compound & space group & system & theory & result \\
\hline
Cs4BeP2 & R-3m & - & PET-MAD-S 1.6 (machine-learned potential) & volume 40.3 Å³/atom \\
IrPt2S6 & C2/m & sheet, 1 layer & rVV10 & calculated band gap 0.00 eV \\
Pb4SnSSe4 & C2/m & (010) surface, 4.3 Å film & HISS & calculated smallest direct gap 2.186 eV \\
(0001) Mg$_{2}$PtSn surface & P6$_{3}$/mmc & 12.6 Å thick film & rMS-RPBEl & calculated band gap 0.00 eV \\